DFT results

Formula; Space group; Case; Theory; Remark; Result
tetragonal K2FeGeTe4; I-42m; +0.5% strain applied along the [001] axis; M06-SX; -; "highest spin magnetic moment among all atomic sites 3.639 Bohr magnetons; energy relative to the unstrained structure 0.191 meV atom⁻¹; uniaxial normal stress (compression negative) 0.318 GPa"
trigonal Na2ThP2; P-3m1; -; DFT-PBEsol; -; "lowest zone-center optical phonon frequency (negative if imaginary) 124.6 cm^-1; mean high-frequency relative permittivity 9.733; mean long-wavelength refractive index 3.120"
tetragonal Zr2MoAu; P4/mmm; -; DFT-r2SCAN; -; "cell parameter a 3.415 Å; lattice parameter c 6.582 Å; mass density 10.28 g/cc; mean nearest-neighbour distance 2.897 Å; shortest Zr nearest-neighbour distance 2.870 Å; longest Zr bond length in the first coordination shell 3.481 Å"
KGeBi; R3m; on the lattice of KGeSb; DFT-HSE06; -; theoretical energy band gap 0.44 eV
tetragonal PtCu3; I4/mmm; -; vdW-DF2; -; cell volume per atom 14.3 A^3/atom
trigonal Zn3Ga2; P-3m1; -; DFT-PBEsol; without LO-TO splitting; highest-frequency Γ mode without LO–TO splitting 183 cm^-1
orthorhombic BeZn3SeTe3; Pmm2; -; PET-OMat-S (machine-learned potential); -; "shear modulus (VRH average) 25.92 GPa; Hill-averaged Young's modulus 65.87 GPa; polycrystalline Poisson's ratio ν (Hill average) 0.271; polycrystalline longitudinal sound velocity 3.948 km s⁻¹; transverse wave speed cT in a polycrystalline solid 2.214 km s⁻¹; Debye temperature derived from elastic moduli 247.1 K"
hexagonal NbTiRuC; P-6m2; -; DFT-HSE06; -; N(E) within ~0.2 eV of EF 0.445 states/eV per atom
trigonal Sn4SSe7; P3m1; -; rVV10; -; cell volume per atom 26.6 A^3/atom
Pb5Si2C; Cmm2; -; MS-B86bl; -; theoretical energy band gap 0.00 eV
cubic Ca2ScRuO6; Fm-3m; -; HSEsol; not the ground state; total magnetic moment per atom 0.30 Bohr magnetons per atom
SnPtS2Te2; P3m1; -; HSE06+D3(BJ); -; "elastic stiffness constant C33 35.32 GPa; elastic stiffness constant C44 20.64 GPa; polycrystalline Poisson's ratio ν (Hill average) 0.335"